DFT-r2SCAN predicts that Ag$_{2}$HgO$_{4}$ in I4$_{1}$/a (remark: without LO-TO splitting) has a top optical phonon of 606 cm-1.

DFT-PBEsol predicts that Ga$_{2}$Al$_{4}$P$_{3}$As$_{3}$ in P3m1 has a bulk modulus of 78 GPa.